DFT results

With MACE-MPA-0 (machine-learned potential), we obtain for PtIr2Ge4 [R-3m, #166] a formation energy from the elements of -0.32 eV atom⁻¹.